Calculated properties

RbTlSiSe3 (P1, #1) by PBEsol => bulk modulus 13 GPa
CoIn4 (I4/mmm, #139) by MACE-MPA-0 (machine-learned potential) => bulk modulus 55 GPa
Cs2PbZn2Se4 (C2/m, #12) by PBEsol => bulk modulus 27 GPa
Ti2MoGa (P4/mmm, #123) by PET-OMat-S (machine-learned potential) => bulk modulus 135 GPa
BeZn3Te2S2 (C2, #5) by MACE-MPA-0 (machine-learned potential) => bulk modulus 57 GPa
Ti2WAl9 (Fmmm, #69) by PBEsol => bulk modulus 127 GPa
ordered Mo0.5W0.5Si2 (Cmmm, #65) by PBEsol => bulk modulus 226 GPa
Zr2InMg (P4/mmm, #123) by PBEsol => bulk modulus 82 GPa
Sc6Co4NiPd (I4/mmm, #139) by PBEsol => bulk modulus 106 GPa
Zr3VC2N2 (P-6m2, #187) by PET-OMAD-S (machine-learned potential) => bulk modulus 242 GPa
CaAlPO (P63mc, #186) by PBEsol => bulk modulus 81 GPa
LiTaPtZn (F-43m, #216) by PET-OMat-S (machine-learned potential) => bulk modulus 159 GPa
Ag2SiTe3 (P21/c) by PBEsol => bulk modulus 33 GPa
Cd2HgSSe2 (P1) by PBEsol => bulk modulus 55 GPa
Sn3Ge3Se3STe2 (Cm, #8) by r2SCAN => bulk modulus 31 GPa
NbMo6 (R-3m, #166) by PET-OMat-S (machine-learned potential) => bulk modulus 238 GPa
Sr2Sb2O2S3 (C2/m, #12) by PBEsol => bulk modulus 49 GPa
NaGaSiO4 (I-4, #82) by PET-OMAD-S (machine-learned potential) => bulk modulus 51 GPa
Ca3Pb6BiSb2 (C2/m, #12) by PET-OMat-S (machine-learned potential) => bulk modulus 34 GPa
Ti2Ni3Pd3 (C222) by PET-OMat-S (machine-learned potential) => bulk modulus 183 GPa
TiOs2Sn (Fm-3m, #225) by HSE06 => bulk modulus 267 GPa
Cd2MgS2Te (Imm2, #44) by PET-OMat-S+D3(BJ) (machine-learned potential) => bulk modulus 51 GPa
LiCuGa2Se4 (I-4) by vdW-DF => bulk modulus 38 GPa
Cd3Mg3S2Se4 (P-3m1, #164) by PBEsol => bulk modulus 72 GPa
BiSb3Se4Te2 (Pm, #6) by rVV10 => bulk modulus 35 GPa
InAl2PAs2 (I-4m2, #119) by PET-OMat-S (machine-learned potential) => bulk modulus 64 GPa
ScMoN3 (Ama2, #40) by PET-MAD-S 1.6 (machine-learned potential) => bulk modulus 141 GPa
ZrAl2Si2 (P-3m1, #164) by PET-MAD-S 1.6 (machine-learned potential) => bulk modulus 101 GPa
TaAgPtNi (I-4m2) by PBEsol => bulk modulus 231 GPa
Sc2FeRuIn2 (Amm2, #38) by MACE-MPA-0 (machine-learned potential) => bulk modulus 97 GPa
VPd2Cu (I4/mmm, #139) by PET-OMat-S (machine-learned potential) => bulk modulus 164 GPa
Cs3TeO4Cl (P-43m, #215) by PBEsol => bulk modulus 18 GPa